GGA-PBEsol gives a single Co adatom on 1 ML pseudomorphic Co/Ru(0001) (remark: the added element's arrangement is assumed) a nearest Co neighbor distance in the transition-state geometry of the most favorable hop of 2.16 Å, a perpendicular height at the transition state for the most favourable hop, referenced to the clean surface's highest atom of 1.44 Å, a Bader charge at the transition state for the most favourable hop of -0.01 e and a Hirshfeld spin moment (absolute value) of the diffusing adatom at the top of the lowest hopping barrier of 2.10 Bohr magnetons.